DFT results

extra H atom at an interstitial site near the amorphous La2O3/amorphous SiO2 interface, 5.3 Å into the amorphous La2O3 from interface 2, bonded to 1 O at charge +1, bonded to 3 La at charge -1 | hybrid DFT (HSE06) (remark: one site in one model; the H stays a proton, with its electrons on the stack's own atoms; this method missed its lab check) | A_iso(139La) of the atom with the highest spin population, q = 0: 171.9 MHz